{"compound": "H interstitial in amorphous In-Si-Zn-O (In:Si:Zn = 3:1:2)", "system": "realization no. 1 of the 145-atom cell, electron chemical potential at the CBM, atomic reference ½H₂", "method": "DD-PBE0", "remark": "a learned potential made the glass; the activation energy is too high, to judge by measurements on In-Ga-Zn oxides", "ΔE_f(min) + ΔE_m(long-range) for charge state +1 [eV]": 0.63}
{"compound": "H interstitial in amorphous In-Zn-O (In:Zn = 2:1)", "system": "sample average, E_F set to the CBM, μ = ½E(H₂)", "method": "HISS", "remark": "a learned potential made the glass; the activation energy is too high, to judge by measurements", "ΔE_f(min) + ΔE_m(long-range) for charge state +1 [eV]": 0.10}